Simulation summary

Formula & Symmetry & System & Method & Remark & Result \\
\hline
theta-Al2O3 & - & N dopant on an O site complexed with an interstitial H atom, charge -1, spin 1/2, on the O site with 3 Al at a mean 1.83 Å, about Cs symmetry, nucleus: N with 1 H at 1.09 Å and 3 Al at 1.80 to 1.91 Å, part of the defect, 1.09 Å from the atom with the most spin & PBEsol on HSE06 geometries & this charge is never the stable one & ¹⁴N Fermi contact hyperfine constant 45.6 MHz; nitrogen-14 anisotropic hyperfine parameter (A∥ − a)/2 4.89 MHz; ¹⁴N quadrupole coupling constant e²qQ/h 2.03 MHz; integrated spin magnetization in the atom's Voronoi volume 0.097 electrons \\
amorphous gallium zinc oxide with an atomic Ga:Zn ratio of 1:2 & - & Ga atom (bonded to 4 O; 3.83 Å from the defect) at an O vacancy with one H 3.8 Å away (charge -1; as H on metal; the missing O was bonded to 2 Ga and 1 Zn; the metals nearest to the vacant site are Zn at 1.7 Å, Ga at 1.8 Å, Zn at 2.1 Å, Zn at 2.4 Å and Zn at 2.8 Å) & LAK on r2SCAN geometries & such values missed their lab check; a learned potential made the glass; metals trap two of the electrons, and in HSE06 such forms are almost never as stable as charge +1 & gallium-71 quadrupolar coupling C_Q -7.1 MHz \\
BiSbTe3 & P2/m & Br dopant on a Te site, an ordered alloy, on the 1e site with 2 Sb + 4 Bi neighbours at a mean 3.23 Å & HSE06 + a hydrogenic model with r2SCAN's band mass & an unsure finite-size correction; spin-orbit coupling matters here, and is left out; this method missed its lab check & trap level E_t − E_v (0/+) 0.63 eV; trap depth E_c − E_t (0/+) 0.00 eV \\
amorphous GeSe & - & reaction Ge-Ge + H2O → Ge-OH + H-Ge of one molecule with one Ge-Ge bond, at one 2.47 Å bond picked as typical, with the attacked Ge bonded to 2 Se and 2 Ge, and the leaving Ge to 2 Se and 2 Ge at angles of 91°, 102° and 151° to the bond, with the molecule beside it, before it reacts & r2SCAN+rVV10 & a learned potential made the glass & distance between the attacked and leaving Ge atoms 2.47 Å; distance between the attacked Ge and the O of the molecule 5.90 Å; O–H distance (O from the molecule, H the transferred atom) 0.98 Å; distance between the leaving-group germanium and the transferring hydrogen 6.48 Å \\
amorphous In-Zn oxide (In:Zn = 1:3) & - & In atom (bonded to 6 O; 2.30 Å from the defect) at an O vacancy (charge +2; the missing O was bonded to 1 In and 3 Zn; nearest metals Zn at 2.3 Å, In at 2.3 Å, Zn at 2.6 Å, Zn at 2.7 Å and Zn at 2.7 Å) & HSE06 on r2SCAN geometries & such values missed their lab check, which had only other elements; a learned potential made the glass & ¹¹⁵In quadrupole coupling C_Q (eQV_zz/h) 107 MHz \\
alpha-GaN & - & Hg dopant on a Ga site, charge 0, spin 1/2, about Cs symmetry, nucleus: Ga with 4 N at 1.92 to 1.96 Å, 5.18 Å from the atom with the most spin, mean of 2 alike & r2SCAN on HSE06 geometries & - & ⁶⁹Ga quadrupole coupling constant -6.87 MHz; integrated spin magnetization in the atom's Voronoi volume 0.003 electrons \\
amorphous indium gallium oxide with an atomic In:Ga ratio of 1:2 & - & In atom (bonded to 6 O; 3.63 Å from the defect) at interstitial H (charge -1; as H on metal; nearest metals In at 1.9 Å, In at 2.0 Å, Ga at 3.2 Å, Ga at 3.2 Å and In at 3.5 Å) & r²SCAN & not checked against measurements; a learned potential made the glass; usually not the lowest form at this charge; includes a lasting rearrangement of the glass; without the cell's charged background, about 0.2 eV higher per unit of positive charge; with the core hole its sign may differ & initial-state In 1s core-level binding energy shift relative to the In average in the defect-free film 0.10 eV; In 1s binding energy shift without final-state effects, relative to the same atom in the absence of the defect 0.09 eV \\
W & Pm-3n & vacancy-mediated Pd diffusion, on W's site, paired with a vacancy of W & optB86b-vdW on r2SCAN geometries & the same calculation in r2SCAN missed its lab check on differences between solutes & intrinsic diffusion activation energy (equilibrium vacancies) 6.43 eV; Q at fixed vacancy concentration 2.82 eV \\
hydroxylated monoclinic HfO2(-111) surface (2.3 terminal OH/nm², 2.3 bridging OH/nm²) & - & S atom (bonded to C, and to Hf of the surface) of intact adsorbed COS, coverage 0.76 per nm² & HSE06 ΔSCF on r2SCAN+rVV10 geometries & not checked against measurements; at best metastable, as a reacted form is lower & chemical shift ΔE_b of the sulfur 2p3/2 binding energy relative to sulfur bonded to carbon in COS vapour -3.42 eV \\
rhombohedral BaTiO3 & R3m & Ce on Ti's site, in the growth that favours it most, with chemical potentials relative to the elements of -4.41 eV for Ce and -4.32 eV for Ti & r2SCAN with HSE06 band edges & not checked against measurements & formation energy E_f of the defect with charge 0 for a Fermi level at the top of the valence band 0.60 eV; defect formation energy with E_F halfway between the VBM and CBM 0.60 eV \\
bare Ru(0001) & - & N atom (bonded to 3 C and Al) of intact adsorbed AlH3(NMe3), coverage 0.99 per nm² & PBEsol ΔSCF on r2SCAN+rVV10 geometries & its lab check passed, but had no case like this; the hole is probably overscreened in this small cell & binding energy of the N 1s photoemission line (zero at the Fermi level, calibrated using one measured line) 402.22 eV \\
RuTi & Pm-3m & Ga dopant on a Ru site, rich limits set by the pure elements or spontaneous vacancies, ignoring other compounds & optB86b-vdW on r2SCAN geometries & not checked against measurements & Ga impurity formation energy in the Ru-rich limit, referenced to bulk Ga 0.99 eV; Ga impurity formation energy in the Ti-rich limit, referenced to bulk Ga -0.53 eV \\